Compound & Symmetry & System & Functional & Remark & Result \\
\hline
hexagonal GaN & - & Hg$_\text{Ga}$ defect, net magnetization 1 μB (q = 0), 0 μB (q = -1) & DD-r2SCAN & such values missed their lab check & relaxation energy in charge state 0, from the equilibrium geometry of charge state -1 0.40 eV; Huang–Rhys factor S for relaxation in charge state 0 from the geometry of charge state -1 13; accepting-mode phonon energy ħΩ for charge state 0, along the 0/-1 configuration coordinate 23 meV; relaxation energy in charge state -1, from the equilibrium geometry of charge state 0 0.49 eV; Huang–Rhys factor S for relaxation in charge state -1 from the geometry of charge state 0 15; accepting-mode phonon energy ħΩ for charge state -1, along the 0/-1 configuration coordinate 27 meV \\
monoclinic HfO$_2$ & #14 & W$_\text{Hf}$ defect, net magnetization 1 μB (q = +1), 2 μB (q = 0) & DD-r2SCAN & such values missed their lab check & relaxation energy in charge state +1, from the equilibrium geometry of charge state 0 1.00 eV; Huang–Rhys factor S for relaxation in charge state +1 from the geometry of charge state 0 19; accepting-mode phonon energy ħΩ for charge state +1, along the +1/0 configuration coordinate 46 meV; relaxation energy in charge state 0, from the equilibrium geometry of charge state +1 1.04 eV; Huang–Rhys factor S for relaxation in charge state 0 from the geometry of charge state +1 21; accepting-mode phonon energy ħΩ for charge state 0, along the +1/0 configuration coordinate 44 meV \\
zincblende GaAs & #216 & Pt$_\text{Ga}$ defect, net magnetization 0 μB (q = -1), 1 μB (q = -2) & DFT-HSE06 & the spin is unsure; a lower electronic state was found; such values missed their lab check & relaxation energy in charge state -1, from the equilibrium geometry of charge state -2 0.25 eV; Huang–Rhys factor S for relaxation in charge state -1 from the geometry of charge state -2 24; accepting-mode phonon energy ħΩ for charge state -1, along the -1/-2 configuration coordinate 10 meV; relaxation energy in charge state -2, from the equilibrium geometry of charge state -1 0.18 eV; Huang–Rhys factor S for relaxation in charge state -2 from the geometry of charge state -1 22; accepting-mode phonon energy ħΩ for charge state -2, along the -1/-2 configuration coordinate 7 meV \\
alpha-Ge & - & Cu$_\text{Ge}$ defect, net magnetization 1 μB (q = -2), 0 μB (q = -3) & HISS & such values missed their lab check & relaxation energy in charge state -2, from the equilibrium geometry of charge state -3 0.10 eV; Huang–Rhys factor S for relaxation in charge state -2 from the geometry of charge state -3 8.2; accepting-mode phonon energy ħΩ for charge state -2, along the -2/-3 configuration coordinate 13 meV; relaxation energy in charge state -3, from the equilibrium geometry of charge state -2 0.11 eV; Huang–Rhys factor S for relaxation in charge state -3 from the geometry of charge state -2 8.8; accepting-mode phonon energy ħΩ for charge state -3, along the -2/-3 configuration coordinate 13 meV \\
InGaZnO$_4$ & #10 & V$_\text{In}$ defect, cation-ordered structure, In site coordinated by 6 O, average distance 2.19 Å, total magnetic moment 2 μB for q = -1 and 1 μB for q = -2 & DD-r2SCAN & one charge is never the lowest (negative U); such values missed their lab check & relaxation energy in charge state -1, from the equilibrium geometry of charge state -2 1.18 eV; Huang–Rhys factor S for relaxation in charge state -1 from the geometry of charge state -2 37; accepting-mode phonon energy ħΩ for charge state -1, along the -1/-2 configuration coordinate 28 meV; relaxation energy in charge state -2, from the equilibrium geometry of charge state -1 1.30 eV; Huang–Rhys factor S for relaxation in charge state -2 from the geometry of charge state -1 35; accepting-mode phonon energy ħΩ for charge state -2, along the -1/-2 configuration coordinate 33 meV \\
alpha-quartz SiO$_2$ & - & Pt$_\text{Si}$ defect, net magnetization 2 μB (q = 0), 1 μB (q = -1) & DD-r2SCAN & such values missed their lab check & relaxation energy in charge state 0, from the equilibrium geometry of charge state -1 1.09 eV; Huang–Rhys factor S for relaxation in charge state 0 from the geometry of charge state -1 38; accepting-mode phonon energy ħΩ for charge state 0, along the 0/-1 configuration coordinate 22 meV; relaxation energy in charge state -1, from the equilibrium geometry of charge state 0 1.12 eV; Huang–Rhys factor S for relaxation in charge state -1 from the geometry of charge state 0 34; accepting-mode phonon energy ħΩ for charge state -1, along the 0/-1 configuration coordinate 25 meV \\
monoclinic ZrO$_2$ & #14 & Te$_\text{O}$ defect, O site with 3 Zr ligands, mean bond length 2.09 Å, net spin moment 0 μB when the charge is 0 and 1 μB when it is -1 & DD-r2SCAN & from an extrapolated curve; such values missed their lab check & relaxation energy in charge state -1, from the equilibrium geometry of charge state 0 0.71 eV; Huang–Rhys factor S for relaxation in charge state -1 from the geometry of charge state 0 16 \\
4H-SiC & #186 & Ta$_\text{i}$ defect, net magnetization 0 μB (q = +3), 1 μB (q = +2) & HISS & such values missed their lab check & relaxation energy in charge state +3, from the equilibrium geometry of charge state +2 0.47 eV; Huang–Rhys factor S for relaxation in charge state +3 from the geometry of charge state +2 14; accepting-mode phonon energy ħΩ for charge state +3, along the +3/+2 configuration coordinate 29 meV; relaxation energy in charge state +2, from the equilibrium geometry of charge state +3 0.50 eV; Huang–Rhys factor S for relaxation in charge state +2 from the geometry of charge state +3 15; accepting-mode phonon energy ħΩ for charge state +2, along the +3/+2 configuration coordinate 29 meV \\
β-Si3N4 & P63/m & P on Si's site, net spin 1 μB at charge -2 and 0 μB at charge -3 & DFT-HSE06 & it has rearranged away from the named sites; one charge is never the lowest (negative U); such values missed their lab check & relaxation energy in charge state -2, from the equilibrium geometry of charge state -3 1.34 eV; Huang–Rhys factor S for relaxation in charge state -2 from the geometry of charge state -3 27; accepting-mode phonon energy ħΩ for charge state -2, along the -2/-3 configuration coordinate 44 meV; relaxation energy in charge state -3, from the equilibrium geometry of charge state -2 1.30 eV; Huang–Rhys factor S for relaxation in charge state -3 from the geometry of charge state -2 23; accepting-mode phonon energy ħΩ for charge state -3, along the -2/-3 configuration coordinate 52 meV \\
zinc-blende InP & F-43m & Fe on In's site, net spin 5 μB at charge 0 and 4 μB at charge -1 & DD-r2SCAN & this level is far from its measurements; such values missed their lab check & relaxation energy in charge state 0, from the equilibrium geometry of charge state -1 0.11 eV; Huang–Rhys factor S for relaxation in charge state 0 from the geometry of charge state -1 4.7; accepting-mode phonon energy ħΩ for charge state 0, along the 0/-1 configuration coordinate 20 meV; relaxation energy in charge state -1, from the equilibrium geometry of charge state 0 0.11 eV; Huang–Rhys factor S for relaxation in charge state -1 from the geometry of charge state 0 4.7; accepting-mode phonon energy ħΩ for charge state -1, along the 0/-1 configuration coordinate 21 meV \\
wurtzite AlN & #186 & N$_\text{Al}$ defect, N↑ − N↓ equivalent to 1 μB at q = -3 and 0 μB at q = -4, higher-lying local minimum at q = -3 & DFT-HSE06 & an unsure charge correction; such values missed their lab check & relaxation energy in charge state -3, from the equilibrium geometry of charge state -4 1.57 eV; relaxation energy in charge state -4, from the equilibrium geometry of charge state -3 1.19 eV \\
zincblende Si$_{0.5}$Ge$_{0.5}$ & #216 & Tc$_\text{Si}$ defect, chemically ordered alloy, total spin moment of 1 μ_B in the 0 charge state and 0 μ_B in the -1 charge state & DFT-r2SCAN & such values missed their lab check & relaxation energy in charge state 0, from the equilibrium geometry of charge state -1 0.05 eV; Huang–Rhys factor S for relaxation in charge state 0 from the geometry of charge state -1 1.9; accepting-mode phonon energy ħΩ for charge state 0, along the 0/-1 configuration coordinate 25 meV; relaxation energy in charge state -1, from the equilibrium geometry of charge state 0 0.05 eV; Huang–Rhys factor S for relaxation in charge state -1 from the geometry of charge state 0 1.9; accepting-mode phonon energy ħΩ for charge state -1, along the 0/-1 configuration coordinate 26 meV \\